DFT results

Crystal, Space group, Functional, Result, measured
SrLa2Au2, P4/mbm, r²SCAN, bandwidth of hyperbolic dispersion 0.00 eV; mean interband ε″ (800–2500 nm) 39, -
Ca3Ag2Si4O14, C2/c, r²SCAN, formation energy -2.5 eV per atom, -
Ba6TeSe3Cl2, C2/m, r2SCAN+rVV10, ρλ figure of merit along the worst transport axis 36.1 ×10⁻¹⁶ Ω m², -
Sc3Sn5, Fddd, r²SCAN, average atomic basin volume of scandium from Bader analysis 13.6 Å3; average atomic basin volume of tin from Bader analysis 31.3 Å3, -
Y4AsS3, I4/mmm, r²SCAN, n(Y 4d) per atom summed over filled states 2.1; n(As 4s) per atom summed over filled states 1.5; As 4s-band center vs. EF (occupied states) -11.76 eV; n(As 4p) per atom summed over filled states 3.9; As 4p-band center vs. EF (occupied states) -3.58 eV; n(S 3p) per atom summed over filled states 4.7, -
6H-CdI2, P3m1, r2SCAN+rVV10, bulk/shear modulus ratio 1.99; longitudinal acoustic velocity 2.35 km/s; transverse elastic wave velocity vt 1.29 km/s; average acoustic velocity 1.44 km/s; T_Debye 130 K; amorphous limit of the lattice thermal conductivity 0.25 W/mK, "CdI2 (CdI2 type, P-3m1): longitudinal speed of sound = 2.312 km/s (298 K, Hill average of single-crystal elastic constants, Brillouin scattering), transverse speed of sound = 1.224 km/s (298 K, Hill average from single-crystal constants, Brillouin scattering), Debye temperature = 123.7 K (298 K, from elastic constants, Hill average of single-crystal elastic constants, Brillouin scattering)"
La2Ni4PtAs3, P-4m2, r²SCAN, bare conduction-electron plasma energy Ep 3.26 eV; smallest eigenvalue of the unscreened plasma frequency tensor 2.14 eV; ħω of the lowest plasmon 14.28 eV; −ε′/ε″ (633 nm) 0.06; solar absorptivity of the opaque material 47 %; daylight transmission at 10 nm thickness 32 %, -
Zn2NiSbO6, P21/m, r2SCAN+U, stiffness coefficient c11 325 GPa; stiffness coefficient c12 125 GPa; stiffness coefficient c13 120 GPa; stiffness coefficient c22 296 GPa; stiffness coefficient c23 107 GPa; stiffness coefficient c33 276 GPa, -
RbLiGa2Br8, R-3, r2SCAN+rVV10, CBM effective mass 0.53 m₀, -
Na(NH3)2NH2, C2221, r2SCAN+rVV10, formation energy -0.4 eV per atom, -
Zr2MoB6, P6/mmm, r²SCAN, average atomic basin volume of zirconium from Bader analysis 11.4 Å3; average atomic basin volume of molybdenum from Bader analysis 13.1 Å3; average atomic basin volume of boron from Bader analysis 8.6 Å3, -
C38H30S2, P-1, r2SCAN+rVV10, hull distance 147 meV/atom; crystal binding energy relative to isolated atoms 5.26 eV per atom; calculated density 1.38 g/cm³, -
GaAl2N3, Cc, r²SCAN, bulk/shear modulus ratio 1.65; longitudinal acoustic velocity 9.34 km/s; transverse elastic wave velocity vt 5.41 km/s; average acoustic velocity 6.00 km/s; T_Debye 810 K; amorphous limit of the lattice thermal conductivity 2.3 W/mK, -
Ag5SiS4, Pmmn, r²SCAN, zz component of the Si electric-field-gradient tensor in its principal axis system -0.71 ×10²¹ V/m²; Si quadrupolar asymmetry parameter ηQ 0.75, -
CuNiCo4S8, F-43m, r²SCAN, NN Ni–S separation 2.19 angstrom; NN Co–S separation 2.23 angstrom; NN Cu–S separation 2.23 angstrom, -
BaCaGeO4, P21/m, r2SCAN shifted to the HSE06 gap, refractive index nb at 589 nm 1.76; n(589 nm) at 28° from the a axis 1.79; 589 nm refractive index for polarization 10° off the c-axis 1.82, -
CuCo5O8, R-3m, r2SCAN+U, "density of states effective mass for electrons 4.8 m₀; conduction-band effective DOS at 300 K 2.6e+20 per cm³; energy of the next same-spin conduction band above the lowest conduction band 0.24 eV; hole effective mass 2.5 m₀; m*_DOS,h 4.1 m₀; VB effective density of states at 300 K 2.1e+20 per cm³", -
Sr2CuIrO6, I4/m, r²SCAN, K0 139 GPa, -
Na2UTiO6, R3, r²SCAN, stiffness coefficient c15 -6.8 GPa, -
Tl2MgUTe4, P2/m, r2SCAN+rVV10, magnitude of the U spin magnetic moment with spin-orbit coupling 2.08 Bohr magnetons, -
Y4RuRh, I41/amd, r²SCAN, volume-normalized absorption cross section of a small nanosphere in water (400–700 nm) 18 μm²/μm³; volume-normalized absorption cross section of a small nanosphere in water (700–1350 nm) 5.8 μm²/μm³, -
Ba2Pd2Zn, Immm, r²SCAN, formation energy -0.5 eV per atom, -
BaCuSbSe3, P21/m, HSE, theoretical minimum vertical gap between the valence and conduction bands 1.39 eV; theoretical E_gap with SO coupling 1.25 eV; theoretical smallest direct gap including spin–orbit coupling (SOC) 1.26 eV, -
Y6SiS5, C2/m, r²SCAN, imaginary part of the interband dielectric function at 0.5 eV 36; imaginary part of the interband dielectric function at 0.75 eV 9.2; imaginary part of the interband dielectric function at 1 eV 3.6; imaginary part of the interband dielectric function at 1.25 eV 1.9; imaginary part of the interband dielectric function at 1.5 eV 1.2; imaginary part of the interband dielectric function at 2 eV 1.7, -
BaPtZn, Pnma, r²SCAN, wavelength of the dip in R(λ) 490 nm; reflectivity at the dip 39 %, -
ScAuZn11, C2/m, r²SCAN, g(EF) 0.26 per eV per atom, -
LaY2Cu6, P6/mmm, r²SCAN, bare conduction-electron plasma energy Ep 4.92 eV; smallest eigenvalue of the unscreened plasma frequency tensor 4.37 eV; ħω of the lowest plasmon 12.15 eV; −ε′/ε″ (633 nm) 1.8; solar absorptivity of the opaque material 30 %; daylight transmission at 10 nm thickness 50 %, -
HfZr2Ni3PdAs4, Pm, r²SCAN, g(EF) 0.16 per eV per atom, -
Ru2MoGa, Fm-3m, r²SCAN, average atomic basin volume of ruthenium from Bader analysis 16.1 Å3; average atomic basin volume of molybdenum from Bader analysis 13.2 Å3; average atomic basin volume of gallium from Bader analysis 11.3 Å3, -
AgIrO4, P-1, r²SCAN, g(EF) 0.29 per eV per atom, -
Cs2CuCl5, I4mm, r2SCAN+rVV10 shifted to the HSE06 gap, long-wavelength refractive index 2.36; electronic dielectric constant 5.57; 589 nm refractive index 1.03; long-wavelength birefringence 0.520; double refraction for 589 nm light 0.411; photon energy hν at the 1 per micron onset of direct absorption 1.34 eV, -
KCaRuCl6, P-31c, HSE, theoretical energy gap 2.2 eV, -